Simulation summary

compound; symmetry; system; method; remark; result
α-germanium telluride; -; Ti incorporated on the Ge sublattice; HSE06 hybrid DFT; this method missed its lab check on levels; "zero-phonon transition energy for electron capture by the q = +1 defect 0.53 eV; reorganization energy for electron capture by the q = +1 defect 0.15 eV; mean phonon energy ħω for electron capture at q = +1 14 meV; lower-bound Huang-Rhys factor for capture of an electron by the defect with charge +1 10.9; classical electron capture barrier for charge state +1 0.25 eV; E_em (radiative e⁻ capture, initial charge +1) 0.38 eV"
wurtzite AlN alloyed with Gd at 33.3% of the cation sites; -; (0001) film at +1% biaxial strain, one quasi-random Al32Gd16N48 cell; r2SCAN+rVV10; -; "density 5.455 g cm⁻³; effective polar phonon wavenumber perpendicular to c 516 cm^-1; effective polar optical phonon frequency parallel to the c axis 427 cm^-1"
amorphous Al2O3 with 7.2 OH groups/nm²; -; "surface Al atom (bonded to 5 O, and to F of the adsorbate; 3.5 Å below the adsorbate-free surface's top heavy atom) beside intact adsorbed ClF3, coverage 0.90 per nm²"; PBEsol ΔSCF on r2SCAN+rVV10 geometries; "its lab check passed, but had no case like this; one small patch, and a learned potential made the glass; the surface is metastable, as it has a lower form; at best metastable, as a reacted form is lower"; XPS chemical shift of Al 2p3/2 from the substrate component 0.09 eV
the reaction CH3N(CH3)CH2CHN(CH3)CH3* → CH3N(CH3)CH2CHN(CH2)CH3* + H* on Al/Co-terminated CoAl(110); -; -; harmonic transition-state theory on r2SCAN+rVV10//rev-vdW-DF2; "the same calculation in rev-vdW-DF2 missed its lab check on barriers; the slab's lower magnetic state isn't used"; "200 °C forward rate constant, log10(k/s⁻¹) 9.6; 300 °C forward rate constant, log10(k/s⁻¹) 10.2; 400 °C forward rate constant, log10(k/s⁻¹) 10.7; log10 of the backward rate constant in site⁻¹ s⁻¹ at 300 °C and unit coverages 4.6"
near-interfacial V_O defect with one F atom added, a-HfO2 on a-In2O3; -; 2.0 Å into the amorphous HfO2 from interface 1; HSE06 hybrid DFT; "one site in one model; a lower structure may be missing; not checked against measurements"; "reaction energy for defect passivation using F2 molecules as source or sink of atoms, Fermi level at the middle of the amorphous In2O3 band gap (exothermic negative) -2.94 eV; reaction energy for passivating the defect with HF and liberating 1/2 H2, Fermi level at the middle of the amorphous In2O3 band gap (exothermic negative) -0.03 eV"
bare NiAl(110); -; Al atom (bonded to 3 C, and to 2 Ni and Al of the surface) of intact adsorbed AlMe3, coverage 1.08 per nm²; r2SCAN on r2SCAN+rVV10 geometries; -; "ground-state Bader charge of Al 2.14 e; final-state Bader charge of Al, including the core-hole charge 1.55 e; core-hole-induced increase in the adsorbate's Bader electron count (overestimates CT) 1.13"
the reaction CH2CH* → CH2* + CH* on Si-terminated tetragonal WSi2(112); -; -; RPBE//rev-vdW-DF2; the surface itself rearranges; intrinsic activation energy of the surface step, from the adsorbed reactant 0.90 eV
CH3C* + O* → CH2C* + OH* step on the (10-15) surface of Ru; -; -; rev-vdW-DF2; -; "C-H separation at the saddle point for the dissociating bond 1.34 Å; d_TS(H-O), forming bond 1.27 Å; rigid-slab imaginary frequency at the first-order saddle point, given as a positive number 1452 cm^-1; net Bader charge of the adsorbate at the transition state -1.12 e; ΔZPE‡ (forward) -0.11 eV"
a-InGaZnO4; -; "O atom (bonded to 1 Ga and 3 Zn; 3.25 Å from the defect) at interstitial H (charge -1; as a hydroxyl; nearest metals Zn at 2.5 Å, Ga at 2.7 Å, Zn at 2.7 Å, In at 2.8 Å and Zn at 2.8 Å)"; HSE06 on r2SCAN geometries; "such values missed their lab check; a learned potential made the glass; metals trap two of the electrons, and in HSE06 such forms are almost never as stable as charge +1; includes a lasting rearrangement of the glass"; oxygen-17 quadrupolar coupling C_Q 3.54 MHz
amorphous indium gallium zinc oxide with an atomic ratio of In:Ga:Zn = 1:3:2; -; Zn atom (bonded to 5 O at 1.96 to 2.42 Å), defect-free, quenched sample 3; r2SCAN meta-GGA; "such values missed their lab check; a learned potential made the glass"; "nuclear quadrupole coupling constant C_Q of ⁶⁷Zn 18.6 MHz; EFG asymmetry parameter η 0.26"
WOF3 + HF abstraction channel of the gas-phase H + WOF4 reaction; -; -; transition-state theory with Eckart tunneling on PBE0-D3(BJ)//ωB97X-D3(BJ); "not checked against measurements; strong spin-orbit coupling is left out"; "log10 of the high-pressure-limit rate constant (cm³ molecule⁻¹ s⁻¹) at 100 °C -16.9; log10 of the high-pressure-limit rate constant (cm³ molecule⁻¹ s⁻¹) at 200 °C -15.8; log10 of the high-pressure-limit rate constant (cm³ molecule⁻¹ s⁻¹) at 300 °C -15.0; log10 of the high-pressure-limit rate constant (cm³ molecule⁻¹ s⁻¹) at 400 °C -14.3"
the aqueous oxidation of the Si-H bond of Si(GeH3)F2-H (a cluster model of SiGe) by H2O2; -; 3 further explicit waters, etchant at 1 mol/L, multistep oxidation; LC-ωPBE-D3(BJ)/SMD//B3LYP-D4; this method missed its lab check; "Gibbs free energy of the reactant complex relative to the separated reactants at 25 °C 30.8 kJ/mol; ΔG at 25 °C from the separated reactants to the first transition state (Si–O bond formation with hydrogen transfer) 37.0 kJ/mol; ΔG_IM relative to the sum of the isolated reactants (adduct intermediate, T = 25 °C) 35.8 kJ/mol; ΔG(TS2) vs. separated reactants (O–H formation, Si–H and O–O scission, H transfer, 25 °C) 112.5 kJ/mol; free energy of the product complex with respect to the isolated reactants at 25 °C -440.0 kJ/mol"
amorphous In-Zn-O with In:Zn = 1:3; -; "In atom (bonded to 6 O; 3.85 Å from the defect) at interstitial H (charge +1; as a hydroxyl; nearest metals Zn at 2.4 Å, Zn at 2.4 Å, Zn at 2.4 Å, In at 2.5 Å and In at 2.7 Å)"; r2SCAN meta-GGA; "such values missed their lab check, which had only other elements; a learned potential made the glass"; "C_Q (e²qQ/h) of ¹¹⁵In -141 MHz; EFG asymmetry parameter η 0.08"
aqueous cleavage of the Si-O bond of Si(CH3)3-OSi(OH)3 (a cluster model of a silylated oxide or low-k film) by water (helped by NH3); -; 3 further explicit waters, etchant at 1 mol/L, direct path with no adduct; ωB97M-V/SMD//B3LYP-D4; this method missed its lab check; "free energy of activation ΔG_act (25 °C, max. rise from reactants or any prior minimum) 89.9 kJ/mol; lg(k/s⁻¹) per bond from Eyring theory at 25 °C and c(etchant) = 1 mol/L -3.0; per-bond log_10(k_TST/L mol⁻¹ s⁻¹) at 25 °C in the dilute limit -3.0"
β-silicon nitride; -; Al incorporated on the Si sublattice paired with the O interstitial, charge 0, spin 1/2, about C1 symmetry, nucleus: N with 2 Si at 1.73 to 1.74 Å and 1 Al at 1.84 Å, 2.33 Å from the atom with the most spin; r2SCAN on HSE06 geometries; -; "C_Q(¹⁴N) -1.59 MHz; Voronoi spin population of the atom 0.376 electrons"
H2O adsorbed on the Ir (111) facet; -; -; optB88-vdW//rev-vdW-DF2; the same calculation in rev-vdW-DF2 missed its lab check; adsorbate binding energy (negative = attractive) -0.52 eV
F atom loss from gas-phase SiH2FI⁻ to give SiH2I⁻; -; -; ωB97M-V//ωB97X-D3(BJ); not checked against measurements; dissociation energy (T = 0 K) 4.59 eV
amorphous In-Ga-Zn oxide (In:Ga:Zn = 4:2:3); -; O atom (bonded to 2 In and 1 Ga at 1.87 to 2.39 Å), defect-free, quenched sample 4; LAK on r2SCAN geometries; "such values missed their lab check; a learned potential made the glass; the sign means little, as η is near 1"; oxygen-17 quadrupolar coupling C_Q 3.03 MHz
MAX-phase V2GaC; -; averaged over orientations, single crystal with fully diffuse surfaces; PBEsol + a Boltzmann size-effect model; "not checked against measurements; its bulk resistivity comes from a calculation that missed its lab check"; "resistivity at 295 K for a film thickness of 5 nm 33.1 uOhm cm; resistivity at 295 K for a film thickness of 10 nm 26.7 uOhm cm; resistivity at 295 K for a film thickness of 20 nm 23.4 uOhm cm; resistivity at 295 K for a film thickness of 50 nm 21.5 uOhm cm"
gaseous RhCp(CO)(PMe3); -; name: carbonyl(cyclopentadienyl)(trimethylphosphine)rhodium; ωB97X-D3(BJ); -; "shortest central atom–ligand distance d(Rh–C) 1.823 Å; largest Rh–C separation between centre and ligand 2.309 Å; distance between Rh and P 2.212 Å; carbon–rhodium–cyclopentadienyl angle 140 °; C–Rh–P angle 87 °; Cp–Rh–P bond angle 132 °"
Ca3Hg2; No. 127; r2SCAN structure; GGA-PBEsol; -; "ballistic-limit conductance per cross-sectional area, current crossing the (001) plane 0.435 ×10¹⁵ S/m²; ballistic-limit conductance per cross-sectional area, current crossing the (100) plane 0.397 ×10¹⁵ S/m²; ballistic-limit conductance per cross-sectional area, current crossing the (110) plane 0.412 ×10¹⁵ S/m²; ballistic-limit conductance per cross-sectional area, current crossing the (101) plane 0.461 ×10¹⁵ S/m²; ballistic-limit conductance per cross-sectional area, current crossing the (111) plane 0.471 ×10¹⁵ S/m²"
the gas-phase dissociative ionization e⁻ + FeCp(SiH3)(CO) → FeCp(SiH3) + CO⁺ + 2 e⁻; -; -; r2SCAN-D4//ωB97X-D3(BJ); not checked against measurements; thermochemical onset at 0 K 15.64 eV
Σ21 (111) twist grain boundary in fluorite CoSi2; -; -; r2SCAN meta-GGA; not checked against measurements; Griffith work of fracture of the perfect crystal on the boundary planes 3.34 J/m^2
protolytic elimination of CH4 from Si(CH3)4 + HCOOH to form Si(CH3)3(OCHO) in the gas phase; -; -; transition-state theory with Eckart tunneling on ωB97M-V//ωB97X-D3(BJ); this method missed its lab check on rates; "log10 of the ratio of reaction rate to collision rate at 100 °C in the high-pressure limit -28.4; log10 of the ratio of reaction rate to collision rate at 200 °C in the high-pressure limit -23.5; log10 of the ratio of reaction rate to collision rate at 300 °C in the high-pressure limit -20.3; log10 of the ratio of reaction rate to collision rate at 400 °C in the high-pressure limit -18.0"